[optB88-vdW] Ga3PAsBi (Imm2): ΔEf = -0.17 eV atom⁻¹
[optPBE-vdW] Hf6Nb2MoIn3 (Cmmm): ΔEf = -0.14 eV atom⁻¹
[optB88-vdW] TaVNbRu (P4mm): ΔEf = -0.20 eV atom⁻¹
[SevenNet-l3i5 (machine-learned potential)] Cu2MgSiSeTe3 (Cm): ΔEf = -0.33 eV atom⁻¹